First-principles data

DFT-r2SCAN gives potassium telluride (K2Te3) (C2/c) a net moment of 0.00 μB/atom.
DFT-r2SCAN predicts that sodium barium osmium phosphide (NaBaOs4P4) (Cmmm) has a net moment of 0.00 μB/atom.
DFT-HSE06 gives Ba2B3S6Cl (P-6) a net moment of 0.00 μB/atom.
DFT-r2SCAN predicts that sodium lead magnesium oxide (Na2PbMgO4) (P2/m) has a net moment of 0.00 μB/atom.